DFT results

LDA on r²SCAN+rVV10 geometries predicts that an unsupported 5-cation-layer (111) slab cleaved from ferroelectric o-Hf₀.₅Zr₀.₅O₂ (Pca21) (polar axis c, Hf and Zr in alternate planes, with 1 × (O²⁻ added on the positive face and O²⁻ taken off on the negative face) per 45 Å² cell) (remark: not checked against measurements) has a bulk energy of the parent phase with respect to monoclinic P21/c bulk of 43.3 meV per cation.
LDA on r²SCAN+rVV10 geometries predicts that a free-standing (110) film of 6 cation layers cut from tetragonal (P42/nmc) ZrO2 (indexed on a 3.6 × 3.6 × 5.2 Å cell, with 2 × (O replaced by NH) on each face per 26 Å² cell) (remark: not checked against measurements) has a bulk energy of the parent phase with respect to monoclinic P21/c bulk of 54.7 meV per cation.
r²SCAN on r²SCAN+rVV10 geometries predicts that an unsupported 2-cation-layer (001) slab cleaved from ferroelectric o-HfO₂ (Pca21) (polar axis [001], (1×2) surface cell of 52 Å², 1 O²⁻ per cell transferred from the P− to the P+ surface, signs refer to the as-cut polarization) (remark: not checked against measurements) has a bulk energy of the parent phase with respect to monoclinic P21/c bulk of 61.7 meV per cation.